tetragonal ZnNiFe2N (P4/mmm, tetragonal)
functional: r²SCAN
density of states within about 0.4 eV of the Fermi energy: 0.517 states/eV per atom
spin polarization near the Fermi level: -58.00 %
maximum local spin moment: 2.473 μB

rhombohedral PdPt6La2B (R-3m, rhombohedral), Ni on the Pt site, site fraction 1/24
functional: HSE06
density of states within about 0.4 eV of the Fermi energy: 0.386 states/eV per atom

A15 Cr3Ge
functional: r2SCAN+SOC
density of states within about 0.4 eV of the Fermi energy: 0.717 states/eV per atom

trigonal WTa2CN2 (P3m1, trigonal), neutral Ta-on-W antisite, 24-atom supercell
functional: AM05
density of states within about 0.4 eV of the Fermi energy: 0.214 states/eV per atom

orthorhombic La2AsSe (Pmmn, orthorhombic), Ge on the As site, site fraction 1/8
functional: PBEsol
density of states within about 0.4 eV of the Fermi energy: 0.376 states/eV per atom

triclinic W2Nb2Se7Te (P1, triclinic)
functional: vdW-DF-cx
density of states within about 0.4 eV of the Fermi energy: 0.514 states/eV per atom

Sc4Zn3Al (R-3m), neutral Zn-on-Sc antisite (8-fold site), 32-atom cell
functional: r2SCAN+D3(BJ)
density of states within about 0.4 eV of the Fermi energy: 0.648 states/eV per atom

TiRu2IrCo4 (C2/m)
functional: PBEsol
density of states within about 0.4 eV of the Fermi energy: 1.273 states/eV per atom